Calculated properties

Q: What does r²SCAN+U, harmonic give for GaCuNa$_2$O$_4$ [P2/m, no. 10] (element: Ga)?
A: The single-axis r.m.s. atomic displacement √⟨u²⟩ of Ga at T = 298 K (r2SCAN with Hubbard U) is 0.079 Å.